DFT results

crystal; space group; case; functional; remark; result
La2O2S3Sn; Pnma, orthorhombic; -; r²SCAN; -; "La-projected mean phonon frequency 130 cm-1; Sn-projected mean phonon frequency 146 cm-1; O-projected mean phonon frequency 356 cm-1; S-projected mean phonon frequency 222 cm-1"
BiMgO3; R3; holes; HSE06 with spin–orbit coupling; -; "thermoelectric power (TEP) at 600 K with doping of 1e+18 per cubic centimetre 752 μV/K; thermoelectric power (TEP) at 600 K with doping of 1e+19 per cubic centimetre 554 μV/K; thermoelectric power (TEP) at 600 K with doping of 1e+20 per cubic centimetre 355 μV/K; thermoelectric power (TEP) at 600 K with doping of 1e+21 per cubic centimetre 158 μV/K"
angelellite (Fe4O3(AsO4)2); P-1; -; r2SCAN+U; -; "average on-site force constant of Fe 251 N/m; average on-site force constant of As 744 N/m; average on-site force constant of O 251 N/m"
AlCl4Li; P21/c, monoclinic; holes; HSE06 with spin–orbit coupling; The holes are so heavy that they may hop rather than move in bands, which the calculation assumes; "thermoelectric power (TEP) at 300 K with doping of 1e+18 per cubic centimetre 777 μV/K; thermoelectric power (TEP) at 300 K with doping of 1e+19 per cubic centimetre 579 μV/K; thermoelectric power (TEP) at 300 K with doping of 1e+20 per cubic centimetre 380 μV/K; thermoelectric power (TEP) at 300 K with doping of 1e+21 per cubic centimetre 183 μV/K"